At the rev-vdW-DF2 on r2SCAN+rVV10 geometries level, one HF molecule in amorphous hydrogenated silicon with 10 at.% hydrogen content (simulated as H12Si108) (remark: not checked against measurements; a learned potential made the glass; for the intact gas, which may also react with the glass; in some cells a lower path may be missing, or another electronic state may be lower, or one of the path's saddles is unconfirmed, so the barrier may be too low) shows a barrier to permeation (highest point of the easiest path through the glass, relative to the free gas, median over 5 cells) of 2.15 eV and a barrier to diffusion (highest point of the easiest path through the glass, relative to the lowest site, median over 5 cells) of 2.53 eV.
According to DFT (LDA), gallium-doped wurtzite Al0.67Sc0.33N (16.7% of cation sites) ((0001) epitaxial film, biaxial strain of -2%, alloy modelled by one Al24Sc16Ga8N48 SQS, spatially uniform P reversal passing through hexagonal BN-like layers) has a spontaneous polarization (half the charge switched along c) of 125.7 μC/cm².
According to ωB97M-V without VV10//ωB97X-D3(BJ), gaseous RuOF4 (name: tetrafluorooxoruthenium) has a dipole moment of 2.31 D.
At the r2SCAN with HSE06 band edges + a polaron self-interaction correction level, Sr on Ga's site in zinc-blende GaAs (F-43m) (in the growth that favours it most, with chemical potentials relative to the elements of -2.41 eV for Sr and -0.72 eV for Ga) (remark: not converged with the cell's size; not checked against measurements) shows a formation energy with Fermi level at valence band top (charge 0) of 2.87 eV.
At the r2SCAN+rVV10 level, the reaction O-H* + SiH3(NSi2H6) → O-SiH3* + disilazane (first ligand exchange) on a-SiO2 with 4.1 OH/nm² (in-plane supercell area 1.45 nm²) (remark: one patch of a glass that a learned potential made) shows a length of the new Si-O bond in the product of 1.66 Å and a length of the new H-O bond in the product of 0.97 Å.
At the B2GP-PLYP-D3(BJ)//ωB97X-D3(BJ) level, the gas-phase ion-pair formation e⁻ + Ta(tBu)Cl4 → Ta(tBu)Cl3⁺ (rearranged) + Cl⁻ + e⁻ (remark: not checked against measurements) shows a thermochemical threshold energy at 0 K of 6.65 eV.
According to harmonic transition-state theory on optB88-vdW//rev-vdW-DF2, surface dissociation AlH(N(CH3)2)* → AlH* + N(CH3)2* on Al3Sc(111) with Al/Sc termination (remark: the same calculation in rev-vdW-DF2 missed its lab check on barriers) has a log10 of the forward rate constant in s⁻¹ (200 °C) of -0.4, a log10 of the forward rate constant in s⁻¹ (300 °C) of 1.9, a log10 of the forward rate constant in s⁻¹ (400 °C) of 3.5 and a log10 of the backward rate constant in s⁻¹ (300 °C, per site at unit coverages) of 4.8.
At the HSE06-D3(BJ) on r2SCAN+rVV10 geometries level, a 4-layer stack of InSe in AbbA BccB CaaC BccB stacking (stacking notation starts at the bottom, capitals mark anions) (remark: not checked against measurements) shows an electrostatic potential step (vacuum above minus below) of 0.8 mV and an out-of-plane 2D polarization (positive upward) of 0.007 pC/m.
At the DFT-r2SCAN level, a Zn atom (bonded to 5 O; 3.94 Å from the defect) at an O vacancy holding one H (charge -1; as H on metal; the missing O was bonded to 2 In and 1 Ga; nearest metals In at 1.4 Å, In at 2.1 Å, Ga at 2.7 Å, Ga at 3.2 Å and Zn at 3.2 Å) in low-density non-crystalline InGaZnO4 (mass density 5.53 g/cm³) (remark: not checked against measurements; a learned potential made the glass; it may ionize in a larger cell; metals trap two of the electrons, and in HSE06 such forms are almost never as stable as charge +1; without the cell's charged background, about 0.2 eV higher per unit of positive charge; with the core hole its sign may differ) shows an initial-state Zn 1s binding-energy shift (relative to its element's mean in the defect-free film) of -0.47 eV and an initial-state Zn 1s binding-energy shift (relative to the same atom without the defect) of 0.07 eV.
At the HSE06 (partly with r2SCAN force constants) + T-matrix and Boltzmann transport level, Fe on Al's site in wurtzite AlN (P63mc) (charge -1, 4 unpaired electrons, no free-carrier scattering, 1e20 defects/cm³, averaged over directions) (remark: the same calculation in r2SCAN missed its lab check on dopants that give free carriers; the defect's scattering is probably a little low; leaves out scattering by the defect's spin or reorientation) shows a reduction of the lattice thermal conductivity at 300 K of 58 % and an added thermal resistivity at 300 K of 4.1 m K/kW.
At the DFT-r2SCAN level, an In atom (bonded to 5 O; 3.08 Å from the defect) at interstitial H (charge +1; as a hydroxyl; nearest metals In at 2.5 Å, Zn at 2.7 Å, In at 2.8 Å, Ga at 2.9 Å and In at 3.1 Å) in amorphous indium gallium zinc oxide with an atomic ratio of In:Ga:Zn = 2:1:2 (remark: not checked against measurements; a learned potential made the glass; without the cell's charged background, about 0.2 eV higher per unit of positive charge; with the core hole its sign may differ) shows an initial-state In 1s binding-energy shift (relative to its element's mean in the defect-free film) of 0.00 eV and an initial-state In 1s binding-energy shift (relative to the same atom without the defect) of 0.03 eV.
According to r2SCAN+rVV10, a surface Si atom (bonded to 3 Si, and to F of the adsorbate; 0.3 Å below the adsorbate-free surface's top heavy atom; one of 3 alike) beside reacted ClF3 (split into Cl (on Si) and 3 × F (on Si)) on bare Si(100), with buckled dimers (p(2×2)) (coverage 0.85 per nm²) (remark: other products may be lower) has a shortest bond length Si-Si of 2.36 Å, a longest bond length Si-Si of 2.42 Å and a bond length Si-F (to the adsorbate) of 1.61 Å.
According to scalar-relativistic ωB97M-V, a free pair of neutral boron and thallium atoms (lowest state found, referenced to the free atoms) (remark: not checked against measurements) has an interaction energy (0.5 Å apart) of 675.1 eV, an interaction energy (0.6 Å apart) of 389.8 eV and an interaction energy (0.7 Å apart) of 228.6 eV.
At the ωB97M-V//ωB97X-D3(BJ) level, the gas-phase dissociative ionization e⁻ + RuMeF3 → RuF3 + CH3⁺ + 2 e⁻ (remark: not checked against measurements; a ground state's spin is unsure) shows a thermochemical threshold energy at 0 K of 11.76 eV.
According to RPBE//r2SCAN+rVV10, the etch step *MoCl + *Cl → MoCl2(g) (the Mo is an adatom, and takes Cl from the terrace) on Mo(110) + 0.9 Cl nm⁻² (terrace) (1.12 nm² slab cell) (remark: not checked against measurements; the initial surface has a lower form; the open-shell product is less sure) has a reaction energy (to the separated products) of 4.14 eV.
At the a collision-limit estimate on ωB97M-V//PBE0-D3(BJ) level, the gas-phase reaction PtCl2(tmeda) → PtCl(tmeda) + Cl (tmeda: tetramethylethylenediamine) (remark: not checked against measurements) shows a log10 of an upper bound on the high-pressure rate constant in s⁻¹ (200 °C) of -25.0, a log10 of an upper bound on the high-pressure rate constant in s⁻¹ (300 °C) of -17.5 and a log10 of an upper bound on the high-pressure rate constant in s⁻¹ (400 °C) of -12.3.
According to DFT-r2SCAN, the (112) coherent twin boundary in vanadium metal (#229) (after lateral rigid-body translation from the ideal structure, 2% in-plane biaxial tensile strain) (remark: not checked against measurements; a lower, probably false magnetic state was set aside) has a fault energy of 205 mJ/m².
At the DFT-r2SCAN level, oxygen vacancy in amorphous indium–gallium oxide (In:Ga atomic ratio 1:2) (simulation cell of 180 atoms, sample ID 5) (remark: a learned potential made the glass; not checked against measurements) shows a long-range migration barrier from the deepest site (charge +2) of 0.99 eV.
According to harmonic transition-state theory on r2SCAN+rVV10//rev-vdW-DF2, the reaction Rh(C2H4)(Cp)* → Rh(C2H4)* + (Cp)* on Si-terminated MnP-type RhSi(011) (axes b < a < c) (remark: the same calculation in rev-vdW-DF2 missed its lab check on barriers; the barrier may be far too high, as the path may not begin at the reactant's lowest pose; DFT didn't follow the whole path) has a log10 of the forward rate constant in s⁻¹ (200 °C) of 6.0, a log10 of the forward rate constant in s⁻¹ (300 °C) of 7.2, a log10 of the forward rate constant in s⁻¹ (400 °C) of 8.0 and a log10 of the backward rate constant in s⁻¹ (300 °C, per site at unit coverages) of 7.4.
According to optB88-vdW//rev-vdW-DF2, an adlayer of NH on the Al termination of NiAl(100) (slab cell with a surface area of 1.0 nm²) (remark: not checked against measurements; the surface itself rearranges) has a mean formation energy per adsorbate (6.0 per nm², against NH3(g) and H2(g)) of -1.50 eV, a mean formation energy per adsorbate (8.0 per nm², against NH3(g) and H2(g)) of -1.39 eV and a mean formation energy per adsorbate (12.1 per nm², against NH3(g) and H2(g)) of -1.32 eV.
According to HSE06 (partly with r2SCAN force constants) + T-matrix and Boltzmann transport, germanium on a lattice site (Ge_C) in diamond (carbon) (neutral charge state, defect density 1×10²⁰ cm⁻³) (remark: the same calculation in r2SCAN missed its lab check) has a lattice thermal conductivity at 300 K (with only the defect's mass change) of 663 W/(m K) and a lattice thermal conductivity at 300 K (with only the defect's force-constant change) of 1330 W/(m K).
At the CCSD(T)//ωB97X-D3(BJ) level, the gas-phase dissociative ionization e⁻ + HfMe4 → HfMe3 + CH3⁺ + 2 e⁻ (remark: not checked against measurements) shows a thermochemical threshold energy at 0 K of 13.31 eV.
According to r2SCAN+rVV10, the reaction Sn(hfac)* + 3 F* → Sn vacancy + SnF3(hfac)(g) at a top Sn atom (originally bonded to 5 O and 1 F) on fluorine-terminated rutile SnO2(110) at 9.3 F nm⁻² (1.29 nm² slab cell) (remark: not checked against measurements; sensitive to the slab's thickness) has a desorption energy of the etch product of 5.46 eV.
According to transition-state theory on rev-vdW-DF2//r2SCAN+rVV10 (no better than guessing on published processes), the initial uptake of tetrakis(dimethylamido)hafnium after the inhibitor 3-hexyne (100 Pa; a layer with a one-molecule gap in each cell wherever it stays) on clean Co(0001) vs. amorphous HfO2 with 6.7 OH/nm² (p_precursor = 10 Pa) (remark: this method missed its lab check on sticking probabilities; first steps on ideal surfaces, not a film's selectivity; one patch of a glass that a learned potential made; this approach missed its lab check on selectivity; uptake on Co(0001) is rough) has a log10 of the uptake rate on Co(0001) over that on HfO2 (150 °C) of -12.9, a log10 of the uptake rate on Co(0001) over that on HfO2 (250 °C) of -12.2 and a log10 of the uptake rate on Co(0001) over that on HfO2 (350 °C) of -11.5.
At the G0W0 from r2SCAN + r2SCAN+rVV10 relaxation energies level, interstitial carbon (C_i) in orthorhombic germanium(II) selenide (remark: a lower state may be missing; a charge may not be stable; not converged with the cell's size; not checked against measurements) shows a transition level above valence band (-1/-2) of 0.59 eV.
At the r2SCAN+rVV10//rev-vdW-DF2 level, the reaction SiFI* → SiI* + F* on Si-terminated tetragonal MoSi2(112) (remark: the same calculation in rev-vdW-DF2 missed its lab check; the surface itself rearranges; no saddle was found on the path) shows an energy of the proposed path's top above the adsorbed reactant of 0.76 eV.
According to DFT (LDA), polar orthorhombic (Pca21) Hf0.5Zr0.5O2 with Ca on 3.12% of the cation sites and compensating vacancies on 1.56% of the O sites ((111) film at 0% biaxial strain, one quasi-random Zr16Hf15CaO63 cell) (remark: not checked against measurements) has a mean static permittivity (at fixed strain) of 23.0, a static permittivity normal to the film (at fixed strain) of 23.3, a mean optical permittivity of 5.26, a static permittivity along the long axis a (at fixed strain) of 20.1, a static permittivity along b (at fixed strain) of 24.6 and a static permittivity along the polar axis c (at fixed strain) of 24.3.
According to scalar-relativistic Hartree-Fock, a free pair of neutral zinc and tellurium atoms (energies in the center-of-mass system, collision at zero impact parameter, lowest state found) (remark: not checked against measurements) has a distance of closest approach (at 1000 eV) of 0.641 Å and a distance of closest approach (at 3000 eV) of 0.4592 Å.
At the DFT-r2SCAN level, polar orthorhombic (Pca21) HfO2 with Ca on 3.12% of the cation sites and compensating vacancies on 1.56% of the O sites ((001) film at -3% biaxial strain, one quasi-random Hf31CaO63 cell, lowest unconstrained path found for polarization reversal in 32 formula units) (remark: not checked against measurements; the path passes a structure below both polar states) shows a switching barrier of 26.2 meV per formula unit.
At the PBEsol + defect scattering theory level, substitutional F (F_Nb) in the off-centre configuration in niobium trialuminide (#139) (D0₂₂ phase) (remark: not checked against measurements; only the initial slope, as a whole at.% may add far less; may not be converged with the cell's size) shows a residual resistivity in the dilute limit (averaged over directions) of 102 μΩ cm per at.%.
According to ωB97X-D3(BJ), the formation of MoO(OH)F2I from MoO2F2 and HI via gas-phase addition has a Hirshfeld charge on the Mo in the product of 0.97 e.
According to r2SCAN+rVV10//rev-vdW-DF2, the reaction CH2CHC(O)CHCCHC* + O* → CHCHC(O)CHCCHC* + OH* on Ni(111) (remark: the same calculation in rev-vdW-DF2 missed its lab check) has an activation barrier from the separately adsorbed reactants of 1.37 eV.